Simulation summary

When an Y-for-Al substitution neighboring a vacant O site in α-alumina (R$\bar{3}$c, No. 167) (spin state with total moment 1 μB for defect charge +3 and 0 μB for defect charge +2) is calculated with r2SCAN meta-GGA (remark: one charge would lose its carrier to a band; from an extrapolated curve; such barriers missed their lab check, and real ones can be far lower), the classical barrier for hole capture at charge state +2 (configuration-coordinate diagram) is 0.51 eV and the hole capture barrier from Marcus theory (initial charge state +2) is 0.52 eV.
When a Si-for-Al substitution neighboring a vacant N site in wurtzite aluminum nitride (M$_{tot}$ = 1 μ_B at q = +3, M$_{tot}$ = 0 μ_B at q = +2, metastable state at q = +3) is calculated with r2SCAN meta-GGA (remark: one charge is never the lowest (negative U); the pair isn't bound at some charges; one charge would lose its carrier to a band; such barriers missed their lab check, and real ones can be far lower), the classical barrier for hole capture at charge state +2 (configuration-coordinate diagram) is 0.33 eV.
We ran HISS on a W-for-Hf substitution neighboring H in an interstitial position in HZO (HfZrO$_4$) (Pc, No. 7) (M$_{tot}$ = 1 μ_B at q = -2, M$_{tot}$ = 0 μ_B at q = -3, metastable state at q = -3) (remark: such barriers missed their lab check, and real ones can be far lower) and found that its ΔE$_b$ for electron capture, q = -2 (classical, from potential energy curves along the configuration coordinate) is 0.05 eV and its nonradiative electron capture barrier in the Marcus approximation, charge state -2 before capture is 0.05 eV.
When a Ca-for-Hf substitution neighboring H in an interstitial position in monoclinic hafnium oxide (P2$_1$/c, No. 14) (spin state with total moment 1 μB for defect charge 0 and 0 μB for defect charge -1) is calculated with DD-r²SCAN (remark: one charge is never the lowest (negative U); the host also self-traps holes; from an extrapolated curve; such barriers missed their lab check, and real ones can be far lower), the classical barrier for hole capture at charge state -1 (configuration-coordinate diagram) is 0.00 eV and the hole capture barrier from Marcus theory (initial charge state -1) is 0.01 eV.
We ran r2SCAN meta-GGA on an As-for-O substitution in monoclinic zirconia (3-fold Zr-coordinated O site, mean distance 2.09 Å, total magnetic moment 0 μB for q = +3 and 1 μB for q = +2, metastable configuration for q = +3) (remark: it has rearranged away from the named sites; one charge is never the lowest (negative U); the host also self-traps holes; such barriers missed their lab check, and real ones can be far lower) and found that its classical barrier for hole capture at charge state +2 (configuration-coordinate diagram) is 0.26 eV and its hole capture barrier from Marcus theory (initial charge state +2) is 0.08 eV.
When interstitial O neighboring interstitial O in IGZO (InGaZnO$_4$) (P2/m, No. 10) (cation-ordered structure, total magnetic moment 1 μB for q = +1 and 0 μB for q = 0) is calculated with DD-r²SCAN (remark: one charge is never the lowest (negative U); the pair isn't bound at some charges; one vibration describes it poorly; the carrier changes its orbital on the way; such barriers missed their lab check, and real ones can be far lower), the ΔE$_b$ for electron capture, q = +1 (classical, from potential energy curves along the configuration coordinate) is 0.38 eV, the nonradiative electron capture barrier in the Marcus approximation, charge state +1 before capture is 0.26 eV and the hole capture barrier from Marcus theory (initial charge state 0) is 0.02 eV.
When F on O's site next to a vacancy of Ga in β-Ga2O3 (C2/m) (on the Ga site with 4 O neighbours at a mean 1.84 Å and the O site with 3 Ga neighbours at a mean 1.91 Å, net spin 3 μB at charge +1 and 2 μB at charge 0, in a metastable form at charge 0) is calculated with DD-r²SCAN (remark: the spin is unsure; the host also self-traps holes; from an extrapolated curve; such barriers missed their lab check, and real ones can be far lower), the classical barrier for hole capture at charge state 0 (configuration-coordinate diagram) is 0.06 eV.
We ran HSE06 hybrid DFT on Si on Ga's site next to interstitial H in wurtzite GaN (P63mc) (net spin 1 μB at charge +1 and 0 μB at charge 0) (remark: one charge is never the lowest (negative U); the pair isn't bound at some charges; such barriers missed their lab check, and real ones can be far lower) and found that its ΔE$_b$ for electron capture, q = +1 (classical, from potential energy curves along the configuration coordinate) is 0.10 eV, its nonradiative electron capture barrier in the Marcus approximation, charge state +1 before capture is 0.11 eV and its hole capture barrier from Marcus theory (initial charge state 0) is 0.00 eV.
When a S-for-C substitution neighboring a vacant C site in 4H-silicon carbide (h-site C next to h-site C, N↑ − N↓ equivalent to 1 μB with defect charge +1 and 0 μB with defect charge 0) is calculated with HISS (remark: such barriers missed their lab check, and real ones can be far lower), the ΔE$_b$ for electron capture, q = +1 (classical, from potential energy curves along the configuration coordinate) is 0.71 eV, the nonradiative electron capture barrier in the Marcus approximation, charge state +1 before capture is 0.48 eV, the classical barrier for hole capture at charge state 0 (configuration-coordinate diagram) is 2.30 eV and the hole capture barrier from Marcus theory (initial charge state 0) is 0.76 eV.
We ran HSE06 hybrid DFT on a vacancy of Ti in anatase TiO2 (I41/amd) (net spin 1 μB at charge -3 and 0 μB at charge -4) (remark: one charge is never the lowest (negative U); such barriers missed their lab check, and real ones can be far lower) and found that its ΔE$_b$ for electron capture, q = -3 (classical, from potential energy curves along the configuration coordinate) is 0.12 eV.